DFT results

NO(ads) on Ru(0001) (slab area 1.02 × 10⁻¹⁴ cm² per cell) was studied in optB88-vdW//rev-vdW-DF2, where its integral adsorption energy per adsorbate at 15.7 nm⁻² (negative if bound) equals -2.29 eV.
Within RPBE//rev-vdW-DF2, C2H4(ads) on Ir(211) (slab area 1.09 × 10⁻¹⁴ cm² per cell) (remark: a forced packing, past saturation) is found to have an integral adsorption energy per adsorbate at 7.3 nm⁻² (negative if bound) of 0.00 eV and an integral adsorption energy per adsorbate at 8.2 nm⁻² (negative if bound) of 0.54 eV.
Within optB88-vdW//rev-vdW-DF2, C6H6(ads) on Mo(110) (slab area 1.75 × 10⁻¹⁴ cm² per cell) (remark: not checked against measurements; at best metastable in rev-vdW-DF2; a forced packing, past saturation) is found to have an integral adsorption energy per adsorbate at 3.4 nm⁻² (negative if bound) of -1.21 eV.
an adlayer of CH3 on Co/Si-terminated CoSi2(110) (1.21 nm² cell) was studied in rev-vdW-DF2 (remark: not checked against measurements), where its integral adsorption energy per adsorbate at 11.5 nm⁻² (negative if bound) equals -1.68 eV.
CH3 adsorbed on Co/Si-terminated CoSi(100) (slab area 1.17 × 10⁻¹⁴ cm² per cell) was studied in r2SCAN+rVV10//rev-vdW-DF2 (remark: not checked against measurements; the surface itself rearranges; lies above a mixture of thinner and denser layers in rev-vdW-DF2; the slab's lower magnetic state isn't used), where its integral adsorption energy per adsorbate at 12.8 nm⁻² (negative if bound) equals -1.02 eV.
Within rev-vdW-DF2, an adlayer of C6H6 on Si-terminated tetragonal MoSi2(112) (1.65 nm² cell) (remark: not checked against measurements; at best metastable in rev-vdW-DF2) is found to have an integral adsorption energy per adsorbate at 2.4 nm⁻² (negative if bound) of -0.61 eV.
Within RPBE//rev-vdW-DF2, an adlayer of CH3 on Si/Ti-terminated Ti5Si3(0001) (1.44 nm² cell) (remark: not checked against measurements; the surface itself rearranges; its magnetic state may differ from rev-vdW-DF2's) is found to have an integral adsorption energy per adsorbate at 11.8 nm⁻² (negative if bound) of -0.80 eV.
CO(ads) on Pt(111) (slab area 1.29 × 10⁻¹⁴ cm² per cell) was studied in rev-vdW-DF2, where its integral adsorption energy per adsorbate at 0.8 nm⁻² (negative if bound) equals -1.92 eV, its integral adsorption energy per adsorbate at 2.3 nm⁻² (negative if bound) equals -1.83 eV, its integral adsorption energy per adsorbate at 4.7 nm⁻² (negative if bound) equals -1.79 eV, its integral adsorption energy per adsorbate at 7.0 nm⁻² (negative if bound) equals -1.74 eV, its integral adsorption energy per adsorbate at 9.3 nm⁻² (negative if bound) equals -1.65 eV and its integral adsorption energy per adsorbate at 11.7 nm⁻² (negative if bound) equals -1.43 eV.
the CO/C54-TiSi2(131) adlayer (Si/Ti-terminated substrate, axes a < b < c) (slab area 1.11 × 10⁻¹⁴ cm² per cell) was studied in optB88-vdW//rev-vdW-DF2 (remark: not checked against measurements), where its integral adsorption energy per adsorbate at 12.7 nm⁻² (negative if bound) equals -0.97 eV.
Within optB88-vdW//rev-vdW-DF2, NO/RuAl(100) adlayer system with Al termination (slab area 1.07 × 10⁻¹⁴ cm² per cell) (remark: not checked against measurements; at best metastable in rev-vdW-DF2) is found to have an integral adsorption energy per adsorbate at 3.7 nm⁻² (negative if bound) of -3.32 eV, an integral adsorption energy per adsorbate at 7.4 nm⁻² (negative if bound) of -3.16 eV and an integral adsorption energy per adsorbate at 8.4 nm⁻² (negative if bound) of -3.12 eV.
NO adsorbed on Al/Rh-terminated RhAl(110) (slab area 1.01 × 10⁻¹⁴ cm² per cell) was studied in rev-vdW-DF2 (remark: not checked against measurements; at best metastable in rev-vdW-DF2), where its integral adsorption energy per adsorbate at 15.8 nm⁻² (negative if bound) equals -1.10 eV.
Within optB88-vdW//rev-vdW-DF2, CO/Al3Ti(110) adlayer system with Al termination (slab area 1.4 × 10⁻¹⁴ cm² per cell) (remark: not checked against measurements; the surface itself rearranges; at best metastable in rev-vdW-DF2) is found to have an integral adsorption energy per adsorbate at 10.7 nm⁻² (negative if bound) of -0.88 eV and an integral adsorption energy per adsorbate at 12.9 nm⁻² (negative if bound) of -0.82 eV.